Calculations on the ligand transfer O* + COCl2 → O-COCl* + Cl*, which hands Cl to a top Zr atom (originally bonded to 6 O) on bare monoclinic ZrO2(-111) (1.33 nm² cell) with r²SCAN+rVV10 (remark: not checked against measurements; a lower path may exist) yield an activation barrier relative to the adsorbed state of 0.18 eV, a ΔE$_{TS}$ (relative to the separated reactants) of -0.70 eV, a reverse activation energy of 2.24 eV and a maximum energy climb along the reaction path, from any state to a later one of 0.18 eV.